Formula  Symmetry  System  Functional  Remark  Formation energy [eV/atom]
GeCSi2O8  C2  -  PW91  doubtful: it includes the strain energy of another functional's geometry  -2.0
AgAu2N  P4/mmm  -  SevenNet-l3i5 (machine-learned potential)  -  0.7
Sr2OI2  Cmmm  -  GGA-PBE  -  -2.0
WReSe4  P-6m2  -  optB88-vdW  -  -0.3
TiPtSi2  Pmma  -  r²SCAN  -  -0.6
Pb2SnTiO6  Pmm2  -  LDA  doubtful: it includes the strain energy of another functional's geometry  -2.1
BaVSe3  P6_3/mmc  spins ferromagnetic  GGA-PBE  doubtful: it includes the strain energy of another functional's geometry  -1.2
ordered ZnSe0.5Te0.5  P3m1  -  SCAN  -  -0.6